DFT results

Fe3Co2Al3 (R3m), at 12 GPa | EAM (force field) | cell volume per atom 12 Å³ per atom
IrPd3Ni (No. 8) | PBEsol | total magnetic moment per atom 0.2 μB/atom